Calculated properties

When the gas-phase silylation RhCl3 + Si2Cl6 → Rh(SiCl3)Cl2 + SiCl4 is calculated with PW6B95-D3(BJ) on a saddle from the learned potential OrbMol-v2 (remark: not checked against measurements; DFT didn't confirm this saddle; a ground state's spin is unsure), the electronic energy change from the separated reactants to the transition structure on the singlet potential energy surface is 60.6 kJ mol⁻¹.

We ran ωB97M-V on a saddle from the learned potential OrbMol-v2 on the ligand-exchange pathway from IrH₃F₃ + SiH₄ to IrH₄F₂ + SiH₃F in the gas phase (remark: not checked against measurements; DFT didn't confirm this saddle; a species has a lower, rearranged form; strong spin-orbit coupling is left out; a species is a high-lying quartet, not what would really form) and found that its transition-state electronic energy relative to the separated reactants (quartet path, step 2 of 2) is -38.7 kJ/mol.

When the gas-phase oxidative addition TaHCp2 + Si2H6 → TaH(SiH3)2Cp2 is calculated with PW6B95-D3(BJ) on a saddle from the learned potential OrbMol-v2 (remark: not checked against measurements; DFT didn't confirm this saddle; strong spin-orbit coupling is left out), the transition-state electronic energy relative to the separated reactants, triplet path is 78.7 kJ mol⁻¹.

We ran PW6B95-D3(BJ) on a saddle from the learned potential OrbMol-v2 on the gas-phase protolysis Ir(NH2)F5 + NH3 → Ir(NH2)2F4 + HF (remark: not checked against measurements; DFT didn't confirm this saddle; strong spin-orbit coupling is left out) and found that its transition-state electronic energy relative to the separated reactants (quartet path, step 1 of 2) is 81.4 kJ/mol and its transition-state electronic energy relative to the separated reactants (quartet path, step 2 of 2) is -6.7 kJ/mol.

We ran PW6B95-D3(BJ) on a saddle from the learned potential OrbMol-v2 on the gas-phase ligand exchange Al(C2H5)F2 + Zn(C2H5)2 → Al(C2H5)2F + Zn(C2H5)F (remark: not checked against measurements; DFT didn't confirm this saddle) and found that its transition-state energy without ZPE or thermal corrections vs. the free reactants (singlet route, step 1 of 2) is -19.4 kJ mol⁻¹.

We ran PBE0-D3(BJ) on a saddle from the learned potential OrbMol-v2 on the gas-phase ligand exchange (hfac)Rh(CO)₂ + N₂H₄ → Rh(NH₂NH)(CO)₂ + hfacH (Hhfac: hexafluoroacetylacetone (enol), hfac: hexafluoroacetylacetonate) (remark: not checked against measurements; DFT didn't confirm this saddle) and found that its transition-state energy without ZPE or thermal corrections vs. the free reactants (singlet route, step 2 of 2) is 11.8 kJ mol⁻¹.

When the gas-phase oxidative-addition pathway from Ni(CO)₃ + N₂H₄ to Ni(NH₂)₂(CO)₃ is calculated with PW6B95-D3(BJ) on a saddle from the learned potential OrbMol-v2 (remark: not checked against measurements; DFT didn't confirm this saddle), the transition-state electronic energy relative to the separated reactants, triplet path is 240.9 kJ mol⁻¹.

We ran PBE0-D3(BJ) on a saddle from the learned potential OrbMol-v2 on the gas-phase ligand exchange PtH(CH3)(CO)2 + AlH3 → PtH2(CO)2 + AlH2(CH3) (remark: not checked against measurements; DFT didn't confirm this saddle) and found that its electronic energy change from the separated reactants to the transition structure on the singlet potential energy surface is -59.3 kJ mol⁻¹.

When the gas-phase protolysis Ru(CH3)Cp(CO)2 + HCOOH → Ru(HCOO)Cp(CO)2 + CH4 is calculated with r²SCAN-D4 on a saddle from the learned potential OrbMol-v2 (remark: not checked against measurements; DFT didn't confirm this saddle), the transition-state energy without ZPE or thermal corrections vs. the free reactants (singlet route, step 2 of 2) is 101.7 kJ mol⁻¹.

We ran PBE0-D3(BJ) on a saddle from the learned potential OrbMol-v2 on the ligand-exchange pathway from Rh(CH₃)₃F₃ + Al(CH₃)₃ to Rh(CH₃)₄F₂ + Al(CH₃)₂F in the gas phase (remark: not checked against measurements; DFT didn't confirm this saddle; a species has a lower, rearranged form) and found that its transition-state electronic energy relative to the separated reactants (doublet path, step 1 of 2) is -214.9 kJ/mol and its transition-state electronic energy relative to the separated reactants (doublet path, step 2 of 2) is -309.3 kJ/mol.

We ran PBE0-D3(BJ) on a saddle from the learned potential OrbMol-v2 on the gas-phase oxidative-addition pathway from Pt(CH₃)₂ + PH₃ to PtH(CH₃)₂(PH₂) (remark: not checked against measurements; DFT didn't confirm this saddle; strong spin-orbit coupling is left out) and found that its transition-state energy without ZPE or thermal corrections vs. the free reactants (singlet route, step 2 of 2) is -21.1 kJ mol⁻¹.

When the addition reaction CrO₂Cl₂ + HI → CrO(OH)Cl₂I in the gas phase is calculated with PW6B95-D3(BJ) on a saddle from the learned potential OrbMol-v2 (remark: not checked against measurements; DFT didn't confirm this saddle), the electronic energy change from the separated reactants to the transition structure on the singlet potential energy surface is 4.7 kJ mol⁻¹.

We ran r²SCAN-D4 on a saddle from the learned potential OrbMol-v2 on the gas-phase ligand exchange TiCpCl3 + Zn(C2H5)2 → Ti(C2H5)CpCl2 + Zn(C2H5)Cl (remark: not checked against measurements; DFT didn't confirm this saddle) and found that its electronic energy change from the separated reactants to the transition structure on the singlet potential energy surface is 26.8 kJ mol⁻¹.

When the gas-phase ligand exchange TiCpCl3 + AlH3 → TiHCl3 + AlH2Cp is calculated with PBE0-D3(BJ) on a saddle from the learned potential OrbMol-v2 (remark: not checked against measurements; DFT didn't confirm this saddle), the transition-state energy without ZPE or thermal corrections vs. the free reactants (singlet route, step 2 of 2) is -8.8 kJ mol⁻¹.

We ran ωB97M-V on a saddle from the learned potential OrbMol-v2 on the ligand-exchange pathway from TiF₄ + TiCl₄ to TiClF₃ + TiCl₃F in the gas phase (remark: not checked against measurements; DFT didn't confirm this saddle) and found that its transition-state energy without ZPE or thermal corrections vs. the free reactants (singlet route, step 2 of 2) is -14.5 kJ mol⁻¹.